Computed values

the (101̄0) NiAs-type scandium monotelluride surface (t_film = 14.0 Å) was studied in DFT (PBEsol), where its density of states within about 0.2 eV of the Fermi level equals 0.746 states/eV per atom.

Within DFT-LDA, the point defect V_Zn⁰ in orthorhombic ordered Mg₀.₇₅Zn₀.₂₅O (space group No. 65) (32-atom supercell, referenced to the pure elements) (remark: doubtful: it includes the strain energy of another functional's geometry) is found to have a defect formation energy of 5.6 eV.

Within DFT (PBE), the (10-11) surface of In (space group R-3m) (8.6 Å film) is found to have a mean distance to the nearest neighbour of 3.263 Å, a distance between the film's outermost nuclei of 5.547 Å and a shortest distance between two atoms of 3.263 Å.

tetragonal AgTe₂Se (space group No. 139) was studied in PET-OMAD-S (machine-learned potential), where its shear modulus (Hill average) equals 21.51 GPa, its Young's modulus (Hill average) equals 57.88 GPa, its highest zone-centre vibration of the computed cell equals 146.7 cm⁻¹, its Poisson's ratio (Hill average) equals 0.345, its longitudinal speed of sound in a polycrystal equals 3.523 km/s and its transverse speed of sound in a polycrystal equals 1.712 km/s.

monoclinic SnGeSi₆C₈ (space group No. 8) was studied in GFN1-xTB (tight binding), where its bulk modulus equals 195 GPa.

Within DFT (r2SCAN), the (110) surface of zinc-blende GaP (space group F-43m) (15.4 Å film) (remark: doubtful: it includes the strain energy of another functional's geometry) is found to have a surface energy of 0.9 J/m². Measurements on the (110) surface of GaP (F-43m) find a surface energy of 1.9 J/m² (zinc-blende, (110) face).

tetragonal Al₂Cl₅F (space group No. 139) was studied in DFT (r2SCAN), where its energy of formation equals -1.8 eV per atom.

CuAu-ordered GaP₀.₅As₀.₅ was studied in DFT (PBE), where its lattice constant a equals 3.978 Å and its lattice constant c equals 5.628 Å.